According to optB88-vdW//r2SCAN+rVV10, (2,4-dimethylpentadienyl)(ethylcyclopentadienyl)ruthenium adsorbed on a full inhibitor layer of trimethoxy(propyl)silane (bound by Si(nPr)(OMe)3 + H* → SiC5H13O2* + CH4O; 2.8 per nm²) on a-SiO2 (4.1 OH/nm²) (surface cell area 1.45 nm²) (remark: not checked against measurements; one patch of a glass that a learned potential made; the slab has a lower form) has a molecular adsorption energy (negative if bound) of -0.88 eV. At the r2SCAN molecular dynamics level, the recoil ejection of Cl from the surface of Cu(100), with half a layer of Cl in fourfold hollows (c(2×2)) (chlorine at the very top of the slab, attached through 4 Cl–Cu bonds, recoiling perpendicularly outward, 0 K, 1.01 nm² cell) (remark: this method missed its lab check on differences between elements' cohesive energies; the fragment may still share charge with the slab where its flight was stopped) shows a threshold recoil energy of 3.56 eV and a ratio of the threshold recoil energy to the frozen-atom removal energy of 1.04.